Computed values

Task: estimate the HISS result for the (100) face of LiBaBi (P4/nmm, #129) (12.4 Å thick film).
Answer: ionization energy 3.19 eV

Task: estimate the TM result for the (110) face of TlCl (Fm-3m, #225) (11.2 Å thick film).
Answer: ionization energy 5.17 eV

Task: estimate the DFT-r2SCAN result for the (001) face of PtBiS (P213, #198) (6.3 Å thick film).
Answer: ionization energy 4.68 eV

Task: estimate the HSE03 result for the (100) face of GaTaO4 (C2/m, #12) (6.0 Å thick film).
Answer: ionization energy 5.42 eV

Task: estimate the optB88-vdW result for the (100) surface of BaInP (Pnma) (3.8 Å film).
Answer: ionization energy 2.89 eV

Task: estimate the vdW-DF3-opt2 result for the (100) face of Ge3Si2C (I-4m2, #119) (H-passivated thin film, t = 3.7 Å).
Answer: ionization energy 4.60 eV

Task: estimate the DFT-PBEsol result for the (100) face of SrAuP (Cmc21, #36) (12.0 Å thick film).
Answer: ionization energy 4.22 eV

Q: What does r²SCAN+D3(BJ)-ATM give for an isolated sheet of HfPt2S6 (R-3, #148) (3 layers thick)?
A: The ionization energy is 6.35 eV.

Task: estimate the DFT-HSE06 result for the (101) surface of SnGeSe4 (P-42c) (15.1 Å film).
Answer: ionization energy 5.75 eV

Task: estimate the DFT (LDA) result for the (001) face of BeP2 (P41212, #92) (8.5 Å thick film).
Answer: ionization energy 5.58 eV

Task: estimate the vdW-DF2 result for the (100) face of ZnTe (P42/mnm, #136) (11.1 Å thick film).
Answer: ionization energy 5.53 eV
Experiment gives ZnTe (F-43m) an ionisation energy of 5.79 eV.

Task: estimate the DFT-r2SCAN result for the (010) surface of CaZrO3 (Cmcm) (5.2 Å film).
Answer: ionization energy 3.34 eV